At the the study of doping limits (r²SCAN, against HSE06's band edges) level, Bi2Ti4O11 in C2/m shows an upper limit of the Fermi level under n-type doping, measured down from the CBM of 0.60 eV and a p-type pinning energy relative to the VBM of 1.49 eV.
According to the study of doping limits (r²SCAN, against HSE06's band edges), CuIn2AsTe2 in I-4m2 has an upper limit of the Fermi level under n-type doping, measured down from the CBM of -0.27 eV and a p-type pinning energy relative to the VBM of -0.03 eV.
At the the study of doping limits (r²SCAN+rVV10, against HSE06's band edges) level, Sc₂GeTe₄ in No. 12 shows an upper limit of the Fermi level under n-type doping, measured down from the CBM of 0.61 eV, a p-type pinning energy relative to the VBM of 0.38 eV and a higher of the two doping limits, each measured into the gap from its band edge of 0.61 eV.
At the the study of doping limits (r²SCAN+rVV10, against HSE06's band edges) level, ordered MoTe₀.₅Se₁.₅ in No. 156 shows an upper limit of the Fermi level under n-type doping, measured down from the CBM of -0.97 eV and a p-type pinning energy relative to the VBM of -1.10 eV.
According to the study of doping limits (r²SCAN, against HSE06's band edges), AlCd₂CuS₄ in No. 121 has an upper limit of the Fermi level under n-type doping, measured down from the CBM of 0.43 eV, a p-type pinning energy relative to the VBM of 0.63 eV and a lower of the n-type and p-type doping limits of 0.43 eV.
According to the study of doping limits (r²SCAN+rVV10, against HSE06's band edges), Ag2CdSiTeSe3 in Cm has an upper limit of the Fermi level under n-type doping, measured down from the CBM of 0.57 eV, a p-type pinning energy relative to the VBM of 0.06 eV and a lower of the n-type and p-type doping limits of 0.06 eV.
At the the study of doping limits (r²SCAN, against HSE06's band edges) level, ordered Sc₀.₂₅Ga₀.₇₅N in No. 8 shows an upper limit of the Fermi level under n-type doping, measured down from the CBM of -0.91 eV, a p-type pinning energy relative to the VBM of 0.84 eV and a higher of the two doping limits, each measured into the gap from its band edge of 0.84 eV.
At the the study of doping limits (r²SCAN, against HSE06's band edges) level, SnGa₄Sb₂Te in No. 121 shows an upper limit of the Fermi level under n-type doping, measured down from the CBM of 0.36 eV, a p-type pinning energy relative to the VBM of 0.10 eV and a lower of the n-type and p-type doping limits of 0.10 eV.
According to the study of doping limits (r²SCAN+rVV10, against HSE06's band edges), ordered PbTe₀.₅Se₀.₅ in No. 166 has an upper limit of the Fermi level under n-type doping, measured down from the CBM of -0.09 eV and a p-type pinning energy relative to the VBM of -0.26 eV.
At the the study of doping limits (r²SCAN, against HSE06's band edges) level, B₂AsP in No. 122 shows an upper limit of the Fermi level under n-type doping, measured down from the CBM of -0.34 eV and a p-type pinning energy relative to the VBM of -0.95 eV.
At the the study of doping limits (r²SCAN+rVV10, against HSE06's band edges) level, GaHg₂AgTe₄ in No. 121 shows an upper limit of the Fermi level under n-type doping, measured down from the CBM of -0.08 eV and a p-type pinning energy relative to the VBM of 0.17 eV.
According to the study of doping limits (r²SCAN, against HSE06's band edges), SnMgBi₂O₆ in No. 146 has an upper limit of the Fermi level under n-type doping, measured down from the CBM of 1.84 eV and a p-type pinning energy relative to the VBM of 1.37 eV.
According to the study of doping limits (r²SCAN, against HSE06's band edges), pyrochlore lanthanum hafnate in No. 227 has an upper limit of the Fermi level under n-type doping, measured down from the CBM of 0.80 eV and a p-type pinning energy relative to the VBM of 1.18 eV.
At the the study of doping limits (r²SCAN, against HSE06's band edges) level, zinc cyanamide in No. 122 shows an upper limit of the Fermi level under n-type doping, measured down from the CBM of 0.80 eV and a p-type pinning energy relative to the VBM of 1.21 eV.
At the the study of doping limits (r²SCAN+rVV10, against HSE06's band edges) level, ordered MgTe₀.₅Se₀.₅ in No. 160 shows an upper limit of the Fermi level under n-type doping, measured down from the CBM of -0.60 eV, a p-type pinning energy relative to the VBM of 0.13 eV and a higher of the two doping limits, each measured into the gap from its band edge of 0.13 eV.
At the the study of doping limits (r²SCAN, against HSE06's band edges) level, SrIn2O4 in Pnma shows an upper limit of the Fermi level under n-type doping, measured down from the CBM of -0.51 eV and a p-type pinning energy relative to the VBM of 0.86 eV.
According to the study of doping limits (r²SCAN, against HSE06's band edges), Sr2ZnAsN in P21/m has an upper limit of the Fermi level under n-type doping, measured down from the CBM of -0.089 eV and a p-type pinning energy relative to the VBM of -0.10 eV.
According to the study of doping limits (r²SCAN+rVV10, against HSE06's band edges), SnCdAg₂TeSe₃ in No. 8 has an upper limit of the Fermi level under n-type doping, measured down from the CBM of -0.05 eV, a p-type pinning energy relative to the VBM of 0.03 eV and a lower of the n-type and p-type doping limits of -0.05 eV.
According to the study of doping limits (r²SCAN, against HSE06's band edges), Ba3Mo2O9 in R-3c has an upper limit of the Fermi level under n-type doping, measured down from the CBM of -0.31 eV and a p-type pinning energy relative to the VBM of 1.40 eV.
According to the study of doping limits (r²SCAN, against HSE06's band edges), HfZnN₂ in No. 156 has an upper limit of the Fermi level under n-type doping, measured down from the CBM of 1.102 eV and a p-type pinning energy relative to the VBM of 1.19 eV.
According to the study of doping limits (r²SCAN, against HSE06's band edges), HgGa2SnAs4 in I-42m has an upper limit of the Fermi level under n-type doping, measured down from the CBM of -0.56 eV and a p-type pinning energy relative to the VBM of 0.34 eV.
According to the study of doping limits (r²SCAN+rVV10, against HSE06's band edges), AlNaTe₂ in No. 140 has an upper limit of the Fermi level under n-type doping, measured down from the CBM of 0.61 eV and a p-type pinning energy relative to the VBM of -0.32 eV.
At the the study of doping limits (r²SCAN, against HSE06's band edges) level, spinel cadmium aluminate in No. 227 shows an upper limit of the Fermi level under n-type doping, measured down from the CBM of 0.94 eV and a p-type pinning energy relative to the VBM of 2.48 eV.
At the the study of doping limits (r²SCAN, against HSE06's band edges) level, MoSBr in No. 216 shows an upper limit of the Fermi level under n-type doping, measured down from the CBM of -0.257 eV and a p-type pinning energy relative to the VBM of -0.45 eV.
According to the study of doping limits (r²SCAN+rVV10, against HSE06's band edges), CuYBaTe₃ in No. 63 has an upper limit of the Fermi level under n-type doping, measured down from the CBM of 0.32 eV, a p-type pinning energy relative to the VBM of -0.34 eV and a lower of the n-type and p-type doping limits of -0.34 eV.
At the the study of doping limits (r²SCAN+rVV10, against HSE06's band edges) level, CsIn5S8 in C2/m shows an upper limit of the Fermi level under n-type doping, measured down from the CBM of 0.02 eV.
At the the study of doping limits (r²SCAN, against HSE06's band edges) level, AgMgAcP₂ in No. 156 shows an upper limit of the Fermi level under n-type doping, measured down from the CBM of 0.24 eV and a p-type pinning energy relative to the VBM of 0.40 eV.
According to the study of doping limits (r²SCAN+rVV10, against HSE06's band edges), RbBS₂ in No. 167 has an upper limit of the Fermi level under n-type doping, measured down from the CBM of 0.86 eV.
According to the study of doping limits (r²SCAN, against HSE06's band edges), Al₂BaTe₄ in No. 125 has an upper limit of the Fermi level under n-type doping, measured down from the CBM of -0.07 eV, a p-type pinning energy relative to the VBM of 0.12 eV and a lower of the n-type and p-type doping limits of -0.07 eV.
At the the study of doping limits (r²SCAN+rVV10, against HSE06's band edges) level, WSeS in P-3m1 shows an upper limit of the Fermi level under n-type doping, measured down from the CBM of -1.00 eV.
According to the study of doping limits (r²SCAN+rVV10, against HSE06's band edges), CuYTe₂ in No. 10 has an upper limit of the Fermi level under n-type doping, measured down from the CBM of 0.44 eV, a p-type pinning energy relative to the VBM of -0.34 eV and a lower of the n-type and p-type doping limits of -0.34 eV.
At the the study of doping limits (r²SCAN, against HSE06's band edges) level, CdGaSbTe in R3m shows an upper limit of the Fermi level under n-type doping, measured down from the CBM of -0.50 eV, a p-type pinning energy relative to the VBM of -0.06 eV and a higher of the two doping limits, each measured into the gap from its band edge of -0.06 eV.